First-principles data

We ran WC on Nb<sub>4</sub>Ta<sub>2</sub>CN<sub>2</sub> (space group C2) (remark: doubtful: it includes the strain energy of another functional's geometry) and found that its energy of mixing from Ta6CN2 and Nb6CN2 in the P-31m structure is -4.037 meV/atom.